Computed values

Compound  Symmetry  Theory  Lowest optical phonon at the zone centre (negative if imaginary) [cm⁻¹]
NiPdAs  No. 189  PBEsol  82.74